Calculated properties

Task: estimate the MACE-MPA-0 (machine-learned potential) result for Pt₂Cu₃Al₃ intermetallic (P6̄m2).
Answer: formation energy -0.49 eV per atom

Q: What does PBE give for Ni₅Co₃Ge₂Si₂ (P3m1) (remark: doubtful: it includes the strain energy of another functional's geometry)?
A: The formation energy is -0.29 eV per atom.

Q: What does PET-MAD-S 1.6 (machine-learned potential) give for potassium tungsten silver fluoride (K₂WAgF₆) (Fm3̄m)?
A: The formation energy is -2.17 eV per atom.

Task: estimate the optB88-vdW result for niobium titanium oxide (Nb₃TiO₈) (Cmmm) (remark: doubtful: it includes the strain energy of another functional's geometry).
Answer: formation energy -3.00 eV per atom